Calculated properties

compound & case & functional & Voigt–Reuss–Hill shear modulus [GPa] & isotropic Young's modulus in the Voigt–Reuss–Hill (VRH) scheme [GPa] & C11 [GPa] & C12 [GPa] & C44 [GPa] & Hill-averaged Poisson ratio \\
\hline
CsCl-type MoTa & using the WMo cell parameters & PET-OMAD-S (machine-learned potential) & 66.82 & 185.0 & 383.1 & 208.9 & 55.92 & 0.385 \\